First-principles data

We ran r2SCAN+D3(BJ) on monoclinic B4AsP3 (#8) and found that its hole effective mass mh* harmonically averaged over directions is 0.332 mₑ.

We ran DFT-HSE06 on monoclinic strontium orthosilicate (#11) (remark: doubtful) and found that its hole effective mass mh* harmonically averaged over directions is 3.159 mₑ.

We ran r2SCAN+D4+SOC on trigonal Sb3GaP4 (#156) (remark: doubtful: the gap is so narrow that the bands may be inverted) and found that its hole effective mass mh* harmonically averaged over directions is 0.548 mₑ.

We ran TASK on AlAsO4 (Cmcm) (remark: doubtful) and found that its hole effective mass mh* harmonically averaged over directions is 2.908 mₑ.

When YHSe2 (P21/m) is calculated with DFT (LDA), the hole effective mass mh* harmonically averaged over directions is 0.464 mₑ.

We ran DFT-PBEsol on rhombohedral BaAsO3 (#160) (remark: doubtful) and found that its hole effective mass mh* harmonically averaged over directions is 2.205 mₑ.

When tetragonal Ca5OSe4 (#119) is calculated with DFT (LDA) (remark: doubtful), the hole effective mass mh* harmonically averaged over directions is 2.541 mₑ.

When Li2TeSeO6F2 (Cm) is calculated with r2SCAN+D3(BJ) (remark: doubtful), the hole effective mass mh* harmonically averaged over directions is 6.130 mₑ.